[rev-vdW-DF2] carbon adatom on fluorine-precovered ruthenium (0001) (11.8 × 10¹⁴ F atoms/cm²), slab area 1.02 × 10⁻¹⁴ cm² per cell: net Bader charge on the adsorbate = -0.47 e, work function change on adsorption = 0.12 eV, highest harmonic wavenumber of the adsorbate = 567 cm-1
[rev-vdW-DF2] SiFI on Ni/Si-terminated NiSi(111) (remark: the surface itself rearranges; an adsorbate has partly split): net Bader charge on the adsorbate = -0.23 e, work function change on adsorption (one adsorbate per 1.16 nm²) = 0.07 eV, highest harmonic wavenumber of the adsorbate = 805 cm-1
[rev-vdW-DF2] MoO(NH2)Cl2/β-Mo2N(001) (mixed Mo/N termination): net Bader charge on the adsorbate = -1.25 e, work function change on adsorption (one adsorbate per 1.08 nm²) = -0.02 eV, highest harmonic wavenumber of the adsorbate = 3433 cm-1
[rev-vdW-DF2] Ti(CH3C(CH2)CH3)Br3 adsorbed on Al-terminated γ-TiAl(110) (remark: some starts fell apart, so it may be short-lived): net Bader charge on the adsorbate = -2.25 e, work function change on adsorption (one adsorbate per 1.37 nm²) = 0.24 eV, highest harmonic wavenumber of the adsorbate = 3005 cm-1
[r2SCAN+rVV10] SiMe3(OMe) adsorbed on bare α-Al2O3(0001), not dissociated, surface concentration 0.73E14 cm-2 (remark: at best metastable, as a reacted form is lower in r2SCAN+rVV10): net Bader charge on the adsorbate = 0.00 e, vacuum level shift on adsorption = -0.74 eV
[rev-vdW-DF2] surface-bound SiHI2 on silicon-terminated NbSi2(10-12) (remark: some starts fell apart, so it may be short-lived): net Bader charge on the adsorbate = -0.39 e, work function change on adsorption (one adsorbate per 1.53 nm²) = 0.00 eV, highest harmonic wavenumber of the adsorbate = 2077 cm-1
[r2SCAN+rVV10] O2 on non-crystalline HfO2 with 6.7 F per nm², not dissociated, surface concentration 0.84E14 cm-2 (remark: one small patch, and a learned potential made the glass; the surface is metastable, as it has a lower form): net Bader charge on the adsorbate = -0.01 e, vacuum level shift on adsorption = -0.10 eV, magnitude of the adsorbate's Hirshfeld spin moment = 1.95 μB
[rev-vdW-DF2] PF2 adsorbed on Ir(111): net Bader charge on the adsorbate = 0.14 e, work function change on adsorption (one adsorbate per 1.03 nm²) = 0.05 eV, highest harmonic wavenumber of the adsorbate = 822 cm-1
[rev-vdW-DF2] EtCp adsorbed on Al/Ni-terminated NiAl(110): net Bader charge on the adsorbate = -0.91 e, work function change on adsorption (one adsorbate per 0.94 nm²) = -0.90 eV, highest harmonic wavenumber of the adsorbate = 3081 cm-1
[rev-vdW-DF2] SiF adsorbed on Si-terminated MnP-type RhSi(011) (axes b < a < c): net Bader charge on the adsorbate = 0.35 e, work function change on adsorption (one adsorbate per 1.58 nm²) = 0.14 eV, highest harmonic wavenumber of the adsorbate = 826 cm-1
[r2SCAN+rVV10] GeCl4 adsorbed on a free monolayer of MoS2, coverage 0.72 per nm², intact: net Bader charge on the adsorbate = 0.00 e, vacuum level shift on adsorption = -0.04 eV
[rev-vdW-DF2] Mo(PF3)6 adsorbed on Mo(110) precovered with 6.8 O per nm², 1.75 nm² cell: net Bader charge on the adsorbate = -0.07 e, work function change on adsorption = -0.15 eV, highest harmonic wavenumber of the adsorbate = 911 cm-1